Calculated properties

Si-C bond of SiF3-CH2Cl cleaved by water in aqueous solution (a cluster model of an as-made or plasma-treated low-k film), +3 explicit H2O, pure H2O, associative by ωB97M-V/SMD//B3LYP-D4 (remark: this method missed its lab check) => electronic energy of INT1 (adduct) relative to the isolated reactants -33.5 kJ/mol, relative electronic energy of TS2 (H transfer, separated reactants as zero) -28.7 kJ/mol, ΔE_elec of INT2 (adduct) vs. separated reactants -39.9 kJ/mol, relative electronic energy of TS3 (Si–C scission with H transfer, separated reactants = 0) 93.0 kJ/mol, ΔE_elec of the product complex vs. separated reactants -131.6 kJ/mol